Q: What does PBEsol give for the (100) surface of Sr3Al2Sn2 (space group Immm) (8.9 Å film)?
A: The specific surface energy is 0.89 J m⁻².

Q: What does LDA give for the (100) surface plane of YbCu₂Si₂ (space group I4/mmm, no. 139) (3.9 Å thick film) (remark: doubtful: it includes the strain energy of another functional's geometry)?
A: The specific surface energy is 1.53 J m⁻².